Simulation summary

Ni3Sb2PCl in No. 5, -2% uniaxial deformation along [001] / PBEsol / volume 16.4 Å³ per atom